compound; symmetry; system; theory; remark; result
InLiRb2F6; Fm-3m; point defect Ca(Rb), substituted fraction x = 1/8; r2SCAN; doubtful: the result may have an error that comes from the set-up or the analysis; mean dopant–neighbour distance over the 12 closest atoms 2.749 Å
L12 Fe3Ge; -; point defect Sn(Fe), Sn doping level: 16.7%; PBEsol; -; "mean dopant–neighbour distance over the 12 closest atoms 2.630 Å; volume change per atom 4.934 %"
TlFrCl3; R-3; point defect Ba(Fr), substituted fraction x = 1/6; PBEsol; doubtful: the result may have an error that comes from the set-up or the analysis; mean dopant–neighbour distance over the 12 closest atoms 3.661 Å
CoFe5Mn2; P3m1; point defect Zn(Mn) (next to 6 Fe and 6 Mn), Zn doping level: 12.5%; r2SCAN; doubtful: the cells may be in different spin or electronic states, so their differences needn't come from the stated change; mean dopant–neighbour distance over the 12 closest atoms 2.623 Å
ordered Mg0.5Zn0.5Ga3; P4/mmm; point defect Sn(Ga) (next to 8 Ga, 2 Mg and 2 Zn), substituted fraction x = 1/24; r2SCAN; doubtful: the result may have an error that comes from the set-up or the analysis; mean dopant–neighbour distance over the 12 closest atoms 3.062 Å
Al5RhY; P4/mmm; point defect Cd(Al) (12-fold site), Cd doping level: 2.5%; r2SCAN; doubtful: the k-mesh, or the interpolation on it, may be too coarse; mean dopant–neighbour distance over the 12 closest atoms 3.036 Å
PtPd3Ni4; C2/m; Zn substituting for Pd (next to 8 Ni and 4 Pd), 1 in 12; r2SCAN; -; mean dopant–neighbour distance over the 12 closest atoms 2.621 Å
GaZn2Ag9; P4/mmm; point defect In(Zn), substituted fraction x = 1/4; r2SCAN; -; "mean dopant–neighbour distance over the 12 closest atoms 2.921 Å; volume change per atom 1.960 %"
PdTl2F6; Fm-3m; Ge substituting for Tl, 1 in 8; PBEsol; doubtful: the result may have an error that comes from the set-up or the analysis; mean dopant–neighbour distance over the 12 closest atoms 2.885 Å
InPd3; Pm-3m; point defect Pb(Pd), substituted fraction x = 1/24; r2SCAN; -; "mean dopant–neighbour distance over the 12 closest atoms 2.897 Å; volume change per atom 1.887 %"
Al4Cu15Ag; P4/mmm; point defect Ge(Al) (site 2 of 2), Ge doping level: 12.5%; r2SCAN; -; "mean dopant–neighbour distance over the 12 closest atoms 2.582 Å; volume change per atom 0.177 %"
Al5Ag; P3m1; point defect In(Al) (site 6 of 10), substituted fraction x = 1/40; r2SCAN; doubtful: the cell, or its vacuum, may be too small for this result; mean dopant–neighbour distance over the 12 closest atoms 2.902 Å
L12 Rh3Ta; -; point defect Al(Rh), Al doping level: 16.7%; r2SCAN; -; "mean dopant–neighbour distance over the 12 closest atoms 2.746 Å; volume change per atom 1.114 %"
Ni3Sb; Pm-3n; Bi substituting for Sb, 1 in 8; r2SCAN; doubtful: the cells may differ in a second way, such as a distortion that only some of them made, so their differences needn't come from the stated change; "mean dopant–neighbour distance over the 12 closest atoms 2.716 Å; volume change per atom 1.151 %"
CuAu2; I4/mmm; point defect Ni(Au), substituted fraction x = 1/18; r2SCAN; -; "mean dopant–neighbour distance over the 12 closest atoms 2.760 Å; volume change per atom -1.581 %"
Ba3ZrFe2O9; P-3m1; Ca substituting for Ba (site 2 of 2), 1 in 9; r2SCAN; -; mean dopant–neighbour distance over the 12 closest atoms 2.808 Å
cubic perovskite SrFeO3; Pm-3m; Sc substituting for Sr, 1 in 7; PBEsol; doubtful: the result may have an error that comes from the set-up or the analysis; mean dopant–neighbour distance over the 12 closest atoms 2.561 Å
L10 IrV; P4/mmm; point defect Cu(Ir), substituted fraction x = 1/16; r2SCAN; doubtful: the cell, or its vacuum, may be too small for this result; mean dopant–neighbour distance over the 12 closest atoms 2.695 Å
cubic barium tin oxide; -; point defect W(Ba), substituted fraction x = 1/7; r2SCAN; doubtful: the result may have an error that comes from the set-up or the analysis; mean dopant–neighbour distance over the 12 closest atoms 2.845 Å
La4RuSn; C2/c; Sr substituting for La (next to 8 La, 2 Ru and 2 Sn), 1 in 16; r2SCAN; -; mean dopant–neighbour distance over the 12 closest atoms 3.714 Å
InAg2Au; I-4m2; point defect Sn(In), substituted fraction x = 1/8; r2SCAN; -; "mean dopant–neighbour distance over the 12 closest atoms 2.978 Å; volume change per atom 0.371 %"
gamma′-trinickel aluminide; Pm-3m; point defect Pb(Ni), Pb doping level: 4.17%; r2SCAN; -; "mean dopant–neighbour distance over the 12 closest atoms 2.639 Å; volume change per atom 3.735 %"
AlLiFr2F6; P-3m1; point defect Ba(Fr), substituted fraction x = 1/6; r2SCAN; doubtful: the result may have an error that comes from the set-up or the analysis; mean dopant–neighbour distance over the 12 closest atoms 3.050 Å
Sn3In5; P4/mmm; point defect Pb(Sn) (site 1 of 2), Pb doping level: 8.33%; r2SCAN; doubtful: the cells may differ in a second way, such as a distortion that only some of them made, so their differences needn't come from the stated change; mean dopant–neighbour distance over the 12 closest atoms 3.432 Å